Zn4Te3S [P-43m, no. 215]
functional: Stillinger-Weber (force field)
energy of mixing from ZnS and ZnTe in the F-43m structure: 27.16 meV/atom

FrLiHgSe2 [I-4m2, no. 119]
functional: DFT (PBEsol)
volume: 28.2 Å³/atom

IrSi [P21/c, no. 14], (010)-oriented surface, 11.4-Å-thick slab
functional: hybrid DFT (HSE06)
computed band gap: 0.00 eV

Be4Hg2Zn2Te5Se3 [Cm, no. 8]
functional: DFT (PBEsol)
mean electron mass: 0.10 m_e

In3Ga2Al2As7 [P1], neutral In vacancy (site 1 of 3), 28-atom cell
functional: TASK
computed widest gap near the Fermi level: 1.403 eV
computed gap between filled and empty levels: 0.000 eV

Zr2In [C2/m], (001) surface, 6.9 Å film
functional: r2SCAN+rVV10
surface energy: 1.67 J/m2

Mn3CrAl4B4 [Cm, no. 8]
functional: PET-OMat-S (machine-learned potential)
transverse speed of sound in a polycrystal: 3.144 km/s
elastic Debye temperature: 471.6 K

RuAl6Si2 [P-62m, no. 189], (10-10)-oriented surface, 11.7-Å-thick slab
functional: HISS
remark: doubtful
work function: 3.76 eV

ScZn2Ge [P4/mmm, no. 123], neutral zinc-on-scandium antisite defect (ZnSc), simulation box of 32 atoms
functional: hybrid DFT (HSE06)
density of states within about 0.4 eV of the Fermi level: 0.261 states/eV per atom

V3Mo2 [R-3m, no. 166], (11-20)-oriented surface, 6.3-Å-thick slab
functional: HISS
remark: doubtful: it includes the strain energy of another functional's geometry
surface energy: 3.28 J/m2

Fe5O8 [C2/m], (110) surface, 14.3 Å film
functional: HISS
remark: doubtful: the run may have ended in a false, metastable or unconverged electronic or spin state
largest spin moment on one atom: 4.220 μB

Ag4Zn [C2/m]
functional: r2SCAN+SOC
density of states within about 0.2 eV of the Fermi level: 0.258 states/eV per atom

RuIrCo4 [Amm2, no. 38]
functional: SevenNet-0 (machine-learned potential)
shear modulus (Hill average): 49.99 GPa
Young's modulus (Hill average): 139.8 GPa
Poisson's ratio (Hill average): 0.399
longitudinal speed of sound in a polycrystal: 4.993 km/s
transverse speed of sound in a polycrystal: 2.051 km/s
elastic Debye temperature: 299.2 K

Sc2Cr2CSi2 [C2/m, no. 12]
functional: DFT (LDA)
remark: doubtful: it includes the strain energy of another functional's geometry
energy of formation: -0.65 eV/atom

RbNa2SbO4 [I-42m], (100) surface, 14.9 Å film
functional: DFT (r2SCAN)
ionization energy: 6.58 eV

TiVSi [P4/nmm, no. 129]
functional: DFT (r2SCAN)
volume: 14.4 Å³/atom

B2 PdAl [Pm-3m], bismuth on the aluminum site, on 1 of 16 sublattice sites
functional: MACE-MPA-0 (machine-learned potential)
substitution energy: 2.57 eV

Sn3GeSi10 [Cm, no. 8]
functional: r2SCAN+SOC
density of states within about 0.4 eV of the Fermi level: 0.077 states/eV per atom

Sb2SeTe2 [C2/m, no. 12]
functional: r2SCAN+D3(BJ)
remark: doubtful: the gap is so narrow that the bands may be inverted
hole mass (harmonic mean over directions): 0.106 m_e

Hf3Zr4VN8 [R-3m], neutral N vacancy (next to 3 Hf and 3 Zr), 32-atom cell, from the pure elements
functional: MACE-MPA-0 (machine-learned potential)
defect formation energy: 3.29 eV

Zr3Nb5C4N4 [P1], neutral N vacancy (site 1 of 4), 32-atom cell
functional: hybrid DFT (HSE06)
density of states within about 0.4 eV of the Fermi level: 0.251 states/eV per atom

Al2V2O7 [C2/c, no. 15], (001)-oriented surface, 14.5-Å-thick slab
functional: hybrid DFT (HSE06)
net moment: 0.18 μB/atom

Si7C4Ge3 [P1], neutral Si vacancy (site 5 of 7), 28-atom cell
functional: DFT (r2SCAN)
density of states within about 0.4 eV of the Fermi level: 0.140 states/eV per atom

NbPtSi [Pnma, no. 62], iridium-for-platinum substitution (IrPt), site fraction 1/8
functional: PET-OMat-S (machine-learned potential)
substitution energy: -0.12 eV